crystal  symmetry  theory  calculated band gap [eV]
cubic RuSn  Pm-3m  HSE06  0.0